DFT results

| Compound | System | Theory | Remark | Result |
|---|---|---|---|---|
| amorphous Al2O3 with 7.2 OH per nm² | reaction Hf(NO3)4 → Hf(NO3)3* + NO3*, 1.11 nm² cell | ωB97M-V//r2SCAN+rVV10 | r2SCAN+rVV10 missed its lab check on barriers; a lower path may exist; includes a surface proton's move; one patch of a glass that a learned potential made; other bonds change too; the slab has a lower form | surface reaction barrier starting from the adsorbed state 1.78 eV |
| clean Ru(0001) | reaction F* + BF2* → BF3 (ligand's removal by a reducing agent's fragment; following BF3 → BF2* + F*; the grafted B is bonded to one Ru of the surface), 1.01 nm² simulation cell | r2SCAN+rVV10 | not checked against measurements | E_a 0.23 eV; reverse activation barrier measured from the adsorbed final state 0.64 eV; overall activation energy, largest rise from any state to a later one, with desorption included 0.37 eV |
| otherwise H-covered 4H-SiC(0001) | reaction C2H2(g) → C2H2* (addition to dangling bonds; one C atom bonds to the bare site) at a bare Si atom, a neighbouring Si bears H, 0.98 nm² cell | RPBE//r2SCAN+rVV10 | r2SCAN+rVV10 missed its lab check on barriers | barrier height referenced to the adsorbed state 0.20 eV; energy of the transition state above the separated reactants 0.28 eV; energy barrier of the reverse step 0.87 eV; energetic span δE, max(E_j − E_i) with state j after state i 0.28 eV |
| Si(110) surface with its remaining dangling bonds terminated by H | reaction GeH4(g) → GeH3* + H* (dissociative adsorption) at two bonded surface atoms (bare Si and bare Si), 1.25 nm² simulation cell | r2SCAN+rVV10 | this method missed its lab check on barriers | barrier height referenced to the adsorbed state 0.44 eV; energy of the transition state above the separated reactants 0.05 eV; energy barrier of the reverse step 2.54 eV; energetic span δE, max(E_j − E_i) with state j after state i 0.44 eV |
| hydroxylated (101) surface of α-cristobalite SiO2, 4.9 OH nm⁻², all single silanols | reaction O-HfI3* + H2S → O-HfI2(SH)* + HI (co-reactant's ligand exchange; following O-H* + HfI4 → O-HfI3* + HI; the grafted Hf is bonded to one O and one OH of the surface), 1.63 nm² simulation cell | HSE06-D3(BJ)//r2SCAN+rVV10 | r2SCAN+rVV10 missed its lab check on barriers | barrier height referenced to the adsorbed state 0.95 eV; energy of the transition state above the separated reactants 0.35 eV; reverse activation barrier measured from the adsorbed final state 0.22 eV; overall activation energy, largest rise from any state to a later one, with desorption included 1.18 eV |
| clean TiN(100) surface | reaction [C4H9O3P]H* + MoCl5 → [C4H9O3P]MoCl4* + HCl at a full inhibitor layer of butylphosphonic acid (bound by BuPO3H2 → PC4H10O3* + ½ H2; 5.6 per nm²), less one molecule per cell,, 1.78 nm² periodic slab model | rev-vdW-DF2//r2SCAN+rVV10 | not checked against measurements; an unconfirmed saddle; the adsorbed precursor is ionized, so this holds only at about one per cell | surface reaction barrier starting from the adsorbed state 1.36 eV |
| AlN(0001), with NH2 on three in four of the top Al atoms and NH3 on the rest | reaction NH2* + BuSH → SBu* + NH3 (BuSH = butanethiol), 1.00 nm² cell | r2SCAN+rVV10 | this method missed its lab check on barriers; the polar slab has an unscreened field; the saddle may be that of another motion | surface reaction barrier starting from the adsorbed state 1.98 eV; saddle-point energy relative to the isolated reactants 1.43 eV |
| H-covered Si0.5Ge0.5(001)-2×1 | reaction H* + H* → H2(g) (recombinative desorption) at the two atoms of one dimer (Si-H and Si-H), 2.46 nm² cell | r2SCAN+rVV10 | this method missed its lab check on barriers; one random arrangement of the alloy | E_a 2.66 eV; reverse activation barrier measured from the adsorbed final state 0.54 eV |
| clean Mo(110) | reaction MoCl5 → MoCl4* + Cl* at a full inhibitor layer of butylphosphonic acid (bound by BuPO3H2 → PC4H10O3* + ½ H2; 5.9 per nm²), 1.54 nm² periodic slab model | optB88-vdW//r2SCAN+rVV10 | not checked against measurements; from a constrained structure, not a true saddle; the adsorbed precursor is ionized, so this holds only at about one per cell | surface reaction barrier starting from the adsorbed state 8.14 eV |
| H/Ge(111) | reaction GeH2(g) + H* → GeH3* (insertion in a surface bond) at a surface Ge atom, 1.25 nm² simulation cell | HSE06-D3(BJ)//r2SCAN+rVV10 | not checked against measurements; a barrierless path may exist | barrier height referenced to the adsorbed state 0.07 eV; energy of the transition state above the separated reactants -0.84 eV; energy barrier of the reverse step 1.61 eV |
| clean Si(001)-2x1 with its in-plane lattice constant changed by −3.0% | reaction Ga (second layer) + Si (top layer) → Ga (top layer) + Si (second layer) (direct exchange between the top two layers; the two bonded atoms swap places directly, with no adatom or vacancy to help), 2.22 nm² simulation cell | r2SCAN+rVV10 | not checked against measurements | reaction barrier starting from an intermediate, E_act 0.99 eV; energy barrier of the reverse step 1.49 eV |
| β-Si3N4(0001) with 6.0 OH and 6.0 NH per nm² | reaction OH* + Hacac → acac* + H2O (Hacac = acetylacetone (enol)), 1.50 nm² cell | ωB97M-V//r2SCAN+rVV10 | r2SCAN+rVV10 missed its lab check on barriers; the slab has a lower form | surface reaction barrier starting from the adsorbed state 2.25 eV; saddle-point energy relative to the isolated reactants 1.40 eV |
| B/P co-doped amorphous silica (3 B and 2 P per 14 Si, Si28B6P4O75 supercell) | reaction B-O + NH3 → B-NH2 + H-O of one molecule with one B-O bond, avg. over 3 typical bond sites | r2SCAN+rVV10 | barely checked against measurements; the glass is a bond-switching model; probably about 0.2 eV too low, to judge by coupled cluster on molecules; at some sites it includes the molecule's move from another atom, where it may react more easily | activation energy E_a from the lowest-energy pre-reaction state at the bond 1.72 eV |
| bare monoclinic HfO2(001) | etch step *OH + *OH → *O + H2O(g) (H2O forming from OH and a neighbouring OH; once the site has reacted with 2 HBr), 1.06 nm² cell | r2SCAN+rVV10 | not checked against measurements; the initial surface may have a lower form; the surface is metastable, as it has a lower form | E_a 1.39 eV; overall energy barrier, desorption included (largest energy rise from any state to any later state) 1.90 eV |
| clean GaAs(001)-c(4×4)β | reaction AsH3(g) → AsH2* + H* (dissociative adsorption) at the two atoms of one dimer (bare As and bare As), the dimer is the middle one of its block, 1.28 nm² cell | RPBE//r2SCAN+rVV10 | r2SCAN+rVV10 missed its lab check on barriers | barrier height referenced to the adsorbed state 1.58 eV; energy of the transition state above the separated reactants 1.73 eV; energetic span δE, max(E_j − E_i) with state j after state i 1.73 eV |
| amorphous TiO2 with 4.1 OH per nm² | reaction C3H9Si* + H2O → C3H10OSi + H* at a full inhibitor layer of (dimethylamino)trimethylsilane (bound by SiMe3(NMe2) + H* → SiC3H9* + C2H7N; 3.4 per nm²), 1.46 nm² cell | ωB97M-V//r2SCAN+rVV10 | r2SCAN+rVV10 missed its lab check on layers' densities and losses; one patch of a glass that a learned potential made | surface reaction barrier starting from the adsorbed state 1.31 eV; saddle-point energy relative to the isolated reactants 0.88 eV; adsorbed-product state energy with respect to the isolated reactants -0.29 eV; reaction energy between isolated reactants and isolated products 0.75 eV; byproduct desorption energy, E_des 1.04 eV |
| hydrogenated amorphous SiCN with 39 atomic percent hydrogen (simulated as Si36N22C28H54) | reaction Si-CH3 + CH3OH → Si-OCH3 + CH4 of one molecule with one Si-CH3 bond, for the bond with the lowest-lying transition state identified | r2SCAN+rVV10 | barely checked against measurements; the glass is a bond-switching model; probably about 0.2 eV too low, to judge by coupled cluster on molecules | activation energy E_a from the lowest-energy pre-reaction state at the bond 1.70 eV |
| (0001)-oriented GaN with an otherwise H-terminated surface and one Al in place of the nearest top atom of the same kind that is not bound to the reacting site | reaction NH3(g) + CH3* → NH2* + CH4(g) (exchange with a surface group; the molecule's H atom bonds to the surface group's C atom, and the rest of the molecule stays on the surface) at a surface Ga atom, 3/4 ML H, with an H-terminated Ga neighbour, 1.05 nm² supercell | RPBE//r2SCAN+rVV10 | not checked against measurements | barrier height referenced to the adsorbed state 1.51 eV; energy of the transition state above the separated reactants 0.31 eV; reverse activation barrier measured from the adsorbed final state 0.34 eV |
| clean Si0.25Ge0.75(001) 2x1 | reaction AsH3(g) → AsH2* + H* (dissociative adsorption) at the two atoms of one dimer (bare Si and bare Si), 2.51 nm² simulation cell | rev-vdW-DF2//r2SCAN+rVV10 | r2SCAN+rVV10 missed its lab check on barriers; one random arrangement of the alloy | barrier height referenced to the adsorbed state 0.62 eV; energy of the transition state above the separated reactants -0.20 eV; energy barrier of the reverse step 1.96 eV |
| clean Si(001)-(2×1) surface with As as the topmost atomic layer | reaction P (adatom) + As (top layer) → P (top layer) + As (adatom) (an adatom's exchange into the top layer), 2.36 nm² simulation cell | RPBE//r2SCAN+rVV10 | not checked against measurements | E_a 0.74 eV; energy barrier of the reverse step 0.11 eV |
| bare (001) face of tetragonal-phase SrTiO3, terminated by a SrO plane | etch step *Sr + *OH + HCl(g) → *Sr-Cl + H2O(g) (HCl turning OH into H2O, with its Cl going to Sr; once the site has reacted with 1 HCl), in-plane supercell area: 1.21 nm2 | ωB97M-V//r2SCAN+rVV10 | not checked against measurements; a barrierless path may exist; a higher saddle may lie on the way; the saddle covers only a later part of the step | E(TS) − E(adsorbed state) 0.17 eV; ΔE_TS (relative to the separated reactants) -0.39 eV; overall energy barrier, desorption included (largest energy rise from any state to any later state) 1.03 eV |
| amorphous Zn2SiO4 | reaction Zn-O + H2O → Zn-OH + H-O of one molecule with one Zn-O bond, at one 1.93 Å bond picked for a low transition state, with the attacked Zn bonded to 4 O, and the leaving O to 1 Si and 2 Zn at angles of 107° and 117° to the bond | r2SCAN+rVV10 | barely checked against measurements; a learned potential made the glass; other bonds change too; probably about 0.2 eV too low, to judge by coupled cluster on molecules; the search is unsure in glasses with a metal; includes the molecule's move from another atom, where it may react more easily; the attacked bond doesn't fully break | activation energy E_a from the lowest-energy pre-reaction state at the bond 0.27 eV |